DFT results

crystal  method  remark  result
Pm-3m PdCu3 (111) grown on I-42m Cu2HgSiTe4 (001)  r2SCAN+rVV10  this method failed a lab check: work of separation  interface separation energy 1.24 J/m2
P63/mmc MnSb (10-10) grown on Pnma SrZrO3 (001)  r2SCAN+rVV10  this method failed a lab check: work of separation  interface separation energy 1.03 J/m2
P21/c Ca3WO6 (10-1) grown on P-4m2 HgCdTe2 (100) [zincblende (110)]  r2SCAN+rVV10  -  interface separation energy 0.56 J/m2; shortest interatomic distance across the interface 2.17 Å; interface dipole barrier -0.56 eV
Cmcm ZrSi (010) grown on Pa-3 CoS2 (100)  r2SCAN+rVV10  -  interface separation energy 1.71 J/m2; shortest interatomic distance across the interface 2.47 Å; ΔΦ (ZrSi relative to CoS2) -0.25 eV
Rh (111)/Pd2Si (11−21)  r2SCAN+rVV10  this method failed its lab check  work of interfacial separation per unit area 4.24 J/m2; work of adhesion (capped at twice the metal surface energy) 4.24 J/m2; Young–Dupré contact angle 54 degrees
Pm-3n Nb3Sn (100) grown on Fm-3m ThN (100)  r2SCAN+rVV10  -  interface separation energy 3.13 J/m2; shortest interatomic distance across the interface 2.10 Å; ΔΦ (Nb3Sn relative to ThN) 1.21 eV
C2/c BiO2 (100) grown on C2/c Y2MoO6 (100)  r2SCAN+rVV10  -  interface separation energy 0.47 J/m2; shortest interatomic distance across the interface 2.32 Å; interface dipole barrier -1.10 eV
Sr (111)/Ta-ended Ta2N (0001)  r2SCAN+rVV10  -  work of interfacial separation per unit area 2.18 J/m2; work of adhesion (capped at twice the metal surface energy) 0.86 J/m2; Young–Dupré contact angle 0 degrees; equilibrium interface separation deq 2.86 Å
P63/mmc Hf (0001) grown on Ia-3 Dy2O3 (110)  r2SCAN+rVV10  this method failed a lab check: work of separation  interface separation energy 1.82 J/m2
TiAl(101) on NbC(001) (rock salt structure)  r2SCAN+rVV10  this method failed its lab check  work of interfacial separation per unit area 2.83 J/m2; work of adhesion (capped at twice the metal surface energy) 2.83 J/m2; Young–Dupré contact angle 68 degrees
R-3m LaCuO2(11-20) on R-3c GaF3(11-20)  r2SCAN+rVV10  -  interface separation energy 1.32 J/m2; shortest interatomic distance across the interface 1.82 Å; interface dipole barrier -2.99 eV
P63/mmc Ru (10-11) grown on P21/m HfSe3 (001)  r2SCAN+rVV10  this method failed a lab check: work of separation  interface separation energy 1.89 J/m2
Pm-3m Ba3SnO (111) grown on P63/mmc Co (0001)  r2SCAN+rVV10  -  interface separation energy 2.20 J/m2; shortest interatomic distance across the interface 2.76 Å; ΔΦ (Ba3SnO relative to Co) -2.52 eV
Pbcn FeAl3Si2 (100) grown on Pnma SrIn2O4 (100)  r2SCAN+rVV10  this method failed a lab check: work of separation  interface separation energy 2.78 J/m2
I-42m Ag2ZnSnS4 (001) grown on I41/a AgTcO4 (001)  r2SCAN+rVV10  -  interface separation energy 0.52 J/m2; shortest interatomic distance across the interface 2.39 Å; interface dipole barrier -0.78 eV
P-3m1 HfS2 (0001) grown on F-43m GaN (110)  r2SCAN+rVV10  -  interface separation energy 0.40 J/m2; shortest interatomic distance across the interface 2.81 Å; interface dipole barrier -0.42 eV